Simulation summary

Within DFT (r2SCAN), diffusion of interstitial chromium in niobium subnitride (P-31m) (remark: not checked against measurements) is found to have a barrier to migration parallel to the (001) plane of 0.94 eV, a barrier to long-range 3D migration of 1.08 eV, a highest saddle-point energy along the Cr diffusion path relative to bulk Cr of 6.40 eV, a ΔE (true interstitial − most stable form, on a host atom's site) of 0.16 eV and an interstitial migration energy Em along a path that never takes a substitutional site of 0.78 eV.
Within optB86b-vdW on r2SCAN geometries, vacancy-mediated rhodium diffusion in titanium disilicide (Cmcm) (on Ti's site, paired with a vacancy of Ti, axes a < c < b) (remark: not checked against measurements; activation energies built on it missed their lab check) is found to have an activation energy for migration in the [100] direction of 3.99 eV, an upper estimate of the hopping barrier for two-dimensional migration within the (010) plane of 4.47 eV, an upper limit on the migration energy for diffusion in all three dimensions of 6.11 eV and a highest transition-state energy among the impurity hops, referenced to the ground-state impurity–vacancy complex of 3.99 eV.
Within rev-vdW-DF2, diffusion of the pair of substitutional S and a vacancy on Si sites in bulk tetragonal MoSi2 (remark: the same calculation in r2SCAN missed its lab check) is found to have a migration barrier Em of 1.08 eV.
Diffusion of interstitial sodium in titanium(IV) carbide (Fm-3m) was studied in optB86b-vdW on r2SCAN geometries (remark: not checked against measurements), where its barrier to long-range 3D migration equals 3.14 eV, its highest saddle-point energy along the Na diffusion path relative to bulk Na equals 10.42 eV, its ΔE (true interstitial − most stable form, on a host atom's site) equals 2.44 eV and its interstitial migration energy Em along a path that never takes a substitutional site equals 0.78 eV.